Task: estimate the rev-vdW-DF2 result for the dissociation of Rh(acac)(CO)* into Rh(CO)* and acac* on the Rh(100) surface (acac: acetylacetonate).
Answer: Rh-O separation at the saddle point for the dissociating bond 3.12 angstrom, modulus of the imaginary harmonic frequency of the transition structure on a rigid slab 61 cm⁻¹, net adsorbate charge at the transition state from Bader analysis -0.95 e and ZPE difference between transition state and initial state -0.03 eV